Hg5SeTe4 (space group Cm), (010) surface, 4.6 Å film
functional: DFT (PBEsol)
mean distance to the nearest neighbour: 2.690 Å
distance between the film's outermost nuclei: 2.995 Å
shortest distance between two atoms: 2.582 Å

SeTeZr, atomically thin sheet
functional: DFT (PBEsol)
mean distance to the nearest neighbour: 2.744 Å
height between the outermost atoms: 3.747 Å
lattice constant a: 3.775 Å
lattice constant b: 6.614 Å
mean distance from Se to its 3 nearest neighbours: 2.676 Å
mean distance from Te to its 3 nearest neighbours: 2.884 Å

CsCl-type GdCd (space group Pm-3m), (110) surface, 5.3 Å film
functional: DFT (PBEsol)
mean distance to the nearest neighbour: 3.137 Å
distance between the film's outermost nuclei: 2.780 Å
shortest distance between two atoms: 3.137 Å

Sc3CoC4 (space group Immm), (010) surface, 6.4 Å film
functional: DFT (PBEsol)
mean distance to the nearest neighbour: 1.801 Å
distance between the film's outermost nuclei: 5.412 Å
shortest distance between two atoms: 1.341 Å

icosahedral boron arsenide (AsB$_6$), (0001) slab, film 7.9 angstroms in thickness
functional: DFT (PBEsol)
mean distance to the nearest neighbour: 1.745 Å
distance between the film's outermost nuclei: 6.414 Å
shortest distance between two atoms: 1.588 Å

beta-SrSi2 (space group I41/amd), (110) surface, 4.7 Å film
functional: DFT (PBEsol)
mean distance to the nearest neighbour: 2.594 Å
distance between the film's outermost nuclei: 3.329 Å
shortest distance between two atoms: 2.293 Å

Cr2Te3 (space group R-3), (11-20) surface, 6.8 Å film
functional: DFT (PBEsol)
mean distance to the nearest neighbour: 2.624 Å
distance between the film's outermost nuclei: 5.546 Å
shortest distance between two atoms: 2.583 Å

Si$_4$TaZr(110) slab (space group F222, #22), film 6.4 angstroms in thickness
functional: DFT (PBEsol)
mean distance to the nearest neighbour: 2.502 Å
distance between the film's outermost nuclei: 5.776 Å
shortest distance between two atoms: 2.413 Å

FeB-type HfSi(100) slab, film 10.2 angstroms in thickness
functional: DFT (PBEsol)
mean distance to the nearest neighbour: 2.540 Å
distance between the film's outermost nuclei: 8.629 Å
shortest distance between two atoms: 2.420 Å

S$_2$Sc$_2$Se(100) slab (space group I-4m2, #119), film 3.8 angstroms in thickness
functional: DFT (LDA)
mean distance to the nearest neighbour: 2.419 Å
distance between the film's outermost nuclei: 3.209 Å
shortest distance between two atoms: 2.305 Å

ordered Sc$_{0.75}$Al$_{0.25}$N(11-20) slab (space group R-3m, #166), film 6.2 angstroms in thickness
functional: DFT (PBEsol)
mean distance to the nearest neighbour: 2.000 Å
distance between the film's outermost nuclei: 4.568 Å
shortest distance between two atoms: 1.905 Å

monoclinic GaInO$_3$(001) slab, film 11.8 angstroms in thickness
functional: DFT (PBEsol)
mean distance to the nearest neighbour: 1.894 Å
distance between the film's outermost nuclei: 10.84 Å
shortest distance between two atoms: 1.814 Å

Al$_4$As$_2$PSb(11-20) slab (space group P3m1, #156), film 10.2 angstroms in thickness
functional: DFT (r2SCAN)
mean distance to the nearest neighbour: 2.425 Å
distance between the film's outermost nuclei: 9.230 Å
shortest distance between two atoms: 2.285 Å

CoNiSi$_4$(100) slab (space group P4/nmm, #129), film 7.5 angstroms in thickness
functional: DFT (PBEsol)
mean distance to the nearest neighbour: 2.299 Å
distance between the film's outermost nuclei: 5.801 Å
shortest distance between two atoms: 2.256 Å

Ga3AlN3P (space group Cm), (010) surface, 6.7 Å film
functional: DFT (r2SCAN)
mean distance to the nearest neighbour: 1.917 Å
distance between the film's outermost nuclei: 6.451 Å
shortest distance between two atoms: 1.814 Å

zincblende ClCu(110) slab (space group F-43m, #216), film 7.5 angstroms in thickness
functional: DFT (r2SCAN)
mean distance to the nearest neighbour: 2.221 Å
distance between the film's outermost nuclei: 6.271 Å
shortest distance between two atoms: 2.205 Å

ordered Sn$_{0.5}$Ge$_{0.5}$S (space group Pmc2$_1$, #26), atomically thin sheet, 1L
functional: rev-vdW-DF2
mean distance to the nearest neighbour: 2.481 Å
height between the outermost atoms: 2.795 Å
lattice constant a: 3.857 Å
lattice constant b: 4.291 Å

NiSnTi$_2$(100) slab (space group Ama2, #40), film 9.1 angstroms in thickness
functional: DFT (PBE)
mean distance to the nearest neighbour: 2.562 Å
distance between the film's outermost nuclei: 7.679 Å
shortest distance between two atoms: 2.446 Å

PTaC2 (space group R3m), (11-20) surface, 15.2 Å film
functional: DFT (PBEsol)
remark: doubtful: the cells may differ in a second way, such as a distortion that only some of them made, so their differences needn't come from the stated change
mean distance to the nearest neighbour: 1.858 Å
shortest distance between two atoms: 1.738 Å

AlAsInP(11-20) slab (space group R3m, #160), film 4.1 angstroms in thickness
functional: DFT (PBE)
mean distance to the nearest neighbour: 2.409 Å
distance between the film's outermost nuclei: 2.905 Å
shortest distance between two atoms: 2.309 Å

body-centered cubic Li(110) slab, film 14.6 angstroms in thickness
functional: DFT (PBE)
mean distance to the nearest neighbour: 2.921 Å
distance between the film's outermost nuclei: 11.95 Å
shortest distance between two atoms: 2.895 Å

Al$_6$CoIr$_5$(010) slab (space group Cmmm, #65), film 19.1 angstroms in thickness
functional: DFT (PBE)
mean distance to the nearest neighbour: 2.537 Å
distance between the film's outermost nuclei: 17.16 Å
shortest distance between two atoms: 2.470 Å

CuAu-I-type MnNi(110) slab, film 12.3 angstroms in thickness
functional: DFT (PBE)
mean distance to the nearest neighbour: 2.487 Å
distance between the film's outermost nuclei: 10.32 Å
shortest distance between two atoms: 2.413 Å

Ge$_2$Sb$_2$Te$_5$(010) slab (space group Cm, #8), film 12.0 angstroms in thickness
functional: DFT (PBEsol)
mean distance to the nearest neighbour: 2.781 Å
distance between the film's outermost nuclei: 9.714 Å
shortest distance between two atoms: 2.724 Å